| Crystal | Space group | Theory | Remark | Energy of mixing ΔE_mix (reference states: Co2Ni2Cu and Ru2Ni2Cu, both in space group P-3m1) [meV atom⁻¹] |
|---|---|---|---|---|
| Co5RuNi6Cu3 | P31m | HSE06 hybrid DFT | doubtful | -13.97 |
| Co-Ru-Ni-Cu compound Co2Ru4Ni6Cu3 | C2/m, #12 | r2SCAN meta-GGA | doubtful: it includes the strain energy of another functional's geometry | 26.14 |